Calculated properties

We ran GGA-PBEsol on Cu₂ZnSiS₄ (Pmn2₁) (remark: without LO-TO splitting) and found that its highest phonon wavenumber at q = 0 (without LO–TO splitting) is 510 cm^-1.

When CuCdI3 (C2/m) is calculated with r2SCAN+D3(BJ) (remark: without LO-TO splitting), the highest phonon wavenumber at q = 0 (without LO–TO splitting) is 179 cm^-1.